DFT results

formula  space group  system  theory  remark  result  experimental value
tetragonal MnCuSr2O3S  No. 129  O 1s level, reference: IrO2, in space group 136  DFT-r2SCAN  -  core-level binding energy referenced to the Fermi level 528.87 eV; core-level binding energy shift -1.13 eV; initial-state term of the binding energy shift ΔEB -1.80 eV; relaxation contribution to the binding energy shift 0.67 eV  -
Pd5TlAs  P4/mmm  -  PBEsol + SOC  -  EPC constant λ 0.11; percentage of the electron-phonon coupling constant λ from the three lowest branches 27 %; superconducting transition temperature 0.00 K; superconducting Tc from anisotropic theory 0.00 K; phonon-enhanced Sommerfeld coefficient 2.7 mJ/(K² mol of formula units); total density of states at EF (spin up + spin down) 0.15 per eV per atom  -
monoclinic MgAgYTe3  No. 11  -  HSE06 + SOC  -  intrinsic thermopower at 600 K with a scattering rate proportional to the density of states -418 uV/K; intrinsic thermopower at 900 K with a scattering rate proportional to the density of states -408 uV/K  -
CsPbF3  R3c  -  DFT-r2SCAN  -  F_vib including zero-point energy at 50 K 22 meV atom⁻¹; F_vib including zero-point energy at 100 K 14 meV atom⁻¹; F_vib including zero-point energy at 200 K -15 meV atom⁻¹; F_vib including zero-point energy at 298 K -55 meV atom⁻¹; F_vib including zero-point energy at 600 K -222 meV atom⁻¹; F_vib including zero-point energy at 1000 K -503 meV atom⁻¹  -
orthorhombic Be2BaSi2O7  No. 31  -  DFT-r2SCAN  -  ΔE_hull 0.0 meV atom⁻¹; E_coh per atom 6.40 eV per atom; density 4.01 g/cc  Be2BaSi2O7 (barylite): density 4 g/cm³
cubic Co2ZnSe4  No. 227  free carriers (electrons)  r²SCAN + SOC  The undoped crystal's own electrons and holes change the coefficient by 10 μV/K or more up to 10¹⁸ per cm³ at 300 K, up to 10¹⁹ at 600 K and up to 10²⁰ at 900 K, and the second set's often at heavier doping and lower temperature too. Those values hang on the gap, and on giving electrons and holes the same relaxation time. r2SCAN usually makes a gap too narrow. HSE06 gives these bands a gap of 0.91 eV  (S²σ/τ)_max at T = 300 K 25 ×10¹⁰ W/(m K² s); (S²σ/τ)_max at T = 600 K 67 ×10¹⁰ W/(m K² s); (S²σ/τ)_max at T = 900 K 96 ×10¹⁰ W/(m K² s)  -
tetragonal BeHgSe2  No. 122  -  DFT-r2SCAN  signs depend on the cell's orientation  SHG tensor component d14 48.3 pm/V  -
distorted infinite-layer FeCaO2  -  -  r²SCAN+U  -  average linear thermal expansion coefficient at 300 K 8.4 ppm/K; average linear CTE (300–1000 K) 9.8 ppm/K; coefficient of thermal expansion at 300 K in the full quasiharmonic approximation 8.7 ppm/K; mean Gruneisen coefficient γ(300 K) 0.91; thermal pressure coefficient at 300 K 2.4 MPa/K; ZPE-induced relative change in equilibrium volume 0.75 % of volume  -